Task: estimate the DFT-HSE06 result for oxygen vacancy with incorporated hydrogen near the interface between amorphous Al2O3 and the amorphous InGa3Zn2O8 beneath it (in the amorphous Al2O3, 5.2 Å away from interface 1) (remark: one site in one model; the passivant doesn't stay bonded at the defect; this method missed its lab check).
Answer: ε(+3/+1) − E_VBM, a-InGa3Zn2O8 2.57 eV

Task: estimate the DFT-HSE06 result for O vacancy in the vicinity of the a-InGa3Zn2O8/a-HfO2 interface (in the amorphous HfO2, 2.0 Å away from interface 1) (remark: one site in one model; one charge is only metastable; includes a wider rearrangement of the stack; a lower structure may be missing; this method missed its lab check).
Answer: ε(+2/+1) − E_VBM, a-InGa3Zn2O8 5.24 eV and ε(+2/0) − E_VBM, a-InGa3Zn2O8 4.65 eV